Simulation summary

DFT-r2SCAN predicts that the bcc Mo(110) / about 7 Å of melt-quenched MoO2 / fcc Cu(111) junction (the lowest in energy of 3 small samples, listed from the bottom up, matched at 11:14 surface cells, strained by up to 1.7%, each crystal's close-packed rows turned from the last one's by 4°) (remark: a learned potential made the glass; the film has reacted with the leads) has a net Bader charge of the lower Mo normalized to interface area of 9.5 e/nm², a σ_Bader(MoO2) of -10.1 e/nm² and a Q_Bader/A of the upper Cu of 0.6 e/nm².
DFT-r2SCAN predicts that the bcc Mo(001) / Al-terminated CsCl-type NiAl(001) junction (stacking from bottom to top, 4:5 coincidence cell, strain ≤ 0.8%, close-packed rows rotated by 27° from one crystal to the next) (remark: an idealized interface) has a net Bader charge of the lower Mo normalized to interface area of -4.4 e/nm² and an upper-NiAl net Bader charge per unit area of 4.4 e/nm².
DFT-r2SCAN predicts that the bcc Mo(110) / MnP-type PtSi(010) junction (listed from the bottom up, matched at 14:3 surface cells, strained by up to 2.1%, each crystal's close-packed rows turned from the last one's by 6°) (remark: an idealized interface) has a net Bader charge of the lower Mo normalized to interface area of 2.9 e/nm² and an upper-PtSi net Bader charge per unit area of -2.9 e/nm².
DFT-r2SCAN gives the Mo/MoO2/Mo trilayer of bcc Mo(110) and approximately 14 Å of MoO2 quenched from the melt (ground state among 3 small samples only, first-named layer at the bottom, close-packed rows parallel across the stack) (remark: a learned potential made the glass) a net Bader charge of the lower Mo normalized to interface area of 11.4 e/nm², a σ_Bader(MoO2) of -18.3 e/nm² and a Q_Bader/A of the upper Mo of 6.9 e/nm².
DFT-r2SCAN predicts that the bcc Mo(110) / FeB-type TiSi(010) junction (listed from the bottom up, matched at 14:3 surface cells, strained by up to 1.6%, each crystal's close-packed rows turned from the last one's by 1°) (remark: an idealized interface; a lower structure may exist) has a net Bader charge of the lower Mo normalized to interface area of -0.8 e/nm² and an upper-TiSi net Bader charge per unit area of 0.8 e/nm².
DFT-r2SCAN predicts that the bcc Mo(110) / I4/mmm Pt2Si(112) junction (stacking from bottom to top, 6:2 coincidence cell, strain ≤ 2.9%, close-packed rows rotated by 16° from one crystal to the next) (remark: an idealized interface) has a net Bader charge of the lower Mo normalized to interface area of 3.7 e/nm² and an upper-Pt2Si net Bader charge per unit area of -3.7 e/nm².
DFT-r2SCAN predicts that the molybdenum/tungsten/molybdenum junction (all body-centered cubic, (110) interfaces, 7 atomic layers of tungsten) (lowest layer listed first, strain within 0.4%, close-packed rows parallel) (remark: an idealized interface) has a net Bader charge of the lower Mo normalized to interface area of 0.7 e/nm², a net charge per unit area of the W from Bader analysis of -1.4 e/nm² and a Q_Bader/A of the upper Mo of 0.7 e/nm².
DFT-r2SCAN predicts that the bcc Mo(110) / about 10 Å of melt-quenched TaN / fcc Cu(111) junction (the lowest in energy of 3 small samples, listed from the bottom up, matched at 11:14 surface cells, strained by up to 1.7%, each crystal's close-packed rows turned from the last one's by 4°) (remark: a learned potential made the glass) has a net Bader charge of the lower Mo normalized to interface area of 2.8 e/nm², a σ_Bader(TaN) of 0.0 e/nm² and a Q_Bader/A of the upper Cu of -2.9 e/nm².